Calculated properties

ωB97M-V/SMD//B3LYP-D4 with 12 explicit outer waters gives [Fe(C2O4)(OH)(H2O)3](aq) (octahedral, sextet, ligand bound by 2 carboxyl O; ligand, in any protonation state: oxalate) a total intrinsic atomic orbital charge on the outer waters of 0.21 e.
HSE06 on r2SCAN geometries gives a Ga atom (bonded to 4 O; 2.79 Å from the defect) at an O vacancy holding one H (charge -1; as H on metal; the missing O was bonded to 2 In and 1 Zn; nearest metals In at 1.6 Å, In at 1.8 Å, Zn at 2.2 Å, Zn at 2.6 Å and In at 3.4 Å) in low-density amorphous structure of InGaZnO4 at 5.24 grams per cubic centimetre (remark: such values missed their lab check; a learned potential made the glass; metals trap two of the electrons, and in HSE06 such forms are almost never as stable as charge +1) a quadrupole coupling C_Q of ⁷¹Ga of 21.1 MHz.